First-principles data

compound & case & functional & remark & result \\
\hline
Cu self-diffusion along the coincidence interface of Cu(111) with two sheets of graphene & 12:13 surface unit cell match, twist angle 16.1°, graphene strain -1.5% and -1.5% & rev-vdW-DF2 & the same calculation in r2SCAN missed its lab check; an idealized interface & migration barrier of the Cu vacancy (along [-101]) 0.57 eV; migration barrier of the Cu vacancy (along [1-21]) 0.57 eV; migration barrier of the Cu self-interstitial (along [-101]) 0.04 eV; migration barrier of the Cu self-interstitial (along [1-21]) 0.04 eV \\
self-diffusion of copper along the Σ5 (210)[001] symmetric tilt boundary in fcc copper & - & r2SCAN & this method missed its lab check & migration barrier of the Cu vacancy (along [001]) 0.32 eV; migration barrier of the Cu vacancy (along [1-20]) 0.35 eV; migration barrier of the Cu self-interstitial (along [001]) 0.51 eV; migration barrier of the Cu self-interstitial (along [1-20]) 0.74 eV \\